e + ScF → Sc+ + F- + e (ion-pair production, gas phase) by PBE0-D3(BJ)//ωB97X-D3(BJ) (remark: not checked against measurements) → thermochemical threshold energy at 0 K 9.27 eV
Si(100)-(2×1), with one NH2 and one H on each dimer, and every NH2 on the same side of the row, reaction N-H* + AlMe2(OiPr) → N-AlMe(OiPr)* + CH4 (first ligand exchange), 1.18 nm² cell by HSE06-D3(BJ)//r2SCAN+rVV10 with a ωB97M-V cluster correction (remark: not checked against measurements) → adsorption energy before reaction (negative if bound) -1.63 eV, reaction energy (from the separated reactants to the separated products) -1.44 eV, reaction energy (from the separated reactants to the adsorbed products, before desorption) -1.67 eV, desorption energy of the gaseous product 0.22 eV
gas-phase reaction Zr(NMe2)3(SH) → Zr(NMe2)3 + SH by PBE0-D3(BJ) (remark: not checked against measurements) → bond dissociation enthalpy at 298 K 396.7 kJ/mol, reaction entropy at 298 K and 1 bar 140 J/(mol K)
gas-phase electron-impact dissociative ionization e + CoOBr → CoBr⁺ + O + 2e by r2SCAN-D4//ωB97X-D3(BJ) (remark: not checked against measurements; an electronic state is unsure) → thermochemical threshold energy at 0 K 13.21 eV
wurtzite GaN doped with 41.7% Sc on the cation sites, (0001) film, εxx = εyy = +3%, single SQS cell (Ga28Sc20N48), lowest unconstrained switching pathway found, 48 f.u. switched by r2SCAN+rVV10 (remark: not checked against measurements) → switching barrier 50.3 meV per formula unit
Cu(111) (clean surface), reaction AlMe3 → AlMe2* + Me* (AlMe3 = trimethylaluminium) at a full inhibitor layer of butanethiol (bound by BuSH → C4H9S* + ½ H2; 6.1 per nm²), less one molecule per cell,, 1.48 nm² supercell, gas pressure 10 Pa by transition-state theory on r2SCAN+rVV10 (remark: not checked against measurements; from a constrained structure, not a true saddle; the product can fall back, so it assumes a further step that takes 1 s; the top may be a constrained point on the way into the layer; with estimated vibrations) → log10 of the net rate per site in s⁻¹, ignoring competing reactions (150 °C) -10.6, log10 of the net rate per site in s⁻¹, ignoring competing reactions (250 °C) -11.0, log10 of the net rate per site in s⁻¹, ignoring competing reactions (350 °C) -11.2
gas-phase reaction TiCp2Cl2 + H2O → TiCp2Cl(OH) + HCl by CCSD(T)//PBE0-D3(BJ) (remark: not checked against measurements; the barrier from the reactants' complex may be much higher) → activation enthalpy at 298 K (one step, from separated reactants) 90.1 kJ/mol
Ga-Lu co-doped wurtzite AlN with 8.33% Ga and 8.33% Lu on the cation sites, fully relaxed, single Al40Ga4Lu4N48 SQS by r2SCAN+rVV10 → mean Bader charge of Al 2.50 e, mean Bader charge of Ga 1.64 e, mean Bader charge of Lu 1.91 e, mean Bader charge of N -2.38 e
monoclinic hafnium oxide, substitutional lanthanum impurity at the hafnium site (La(Hf)), charge -1, atom: Hf with 7 O at 2.04 to 2.26 Å, 3.4 Å from the defect by r²SCAN → Bader charge of Hf (ground state) 2.63 e, change in the Bader charge of Hf (from the perfect crystal) -0.02 e
the gas-phase dissociative ionization e⁻ + SnH3(SMe) → SnH2(SMe) + H⁺ + 2 e⁻ by ωB97M-V//ωB97X-D3(BJ) (remark: not checked against measurements) → thermochemical threshold energy at 0 K 16.54 eV
ordered In0.75Al0.25As (P-43m), substitutional antimony impurity at the indium site (Sb(In)), ordered alloy by HSE → emission width at 300 K (hole capture at charge +1) 0.25 eV
rutile SnO2 (P42/mnm), Ga on Sn's site next to Sb on Sn's site, charge 0, atom: Sb with 6 O at 1.98 to 2.03 Å, part of the defect by r2SCAN ΔSCF (remark: such values missed their lab check, which had only other elements) → core-level Sb 3d binding-energy shift (relative to Sb on Sn's site at charge +1) -0.47 eV, initial-state part of the Sb 3d shift (relative to Sb on Sn's site at charge +1) -0.47 eV, final-state (screening) part of the Sb 3d shift (relative to Sb on Sn's site at charge +1) 0.00 eV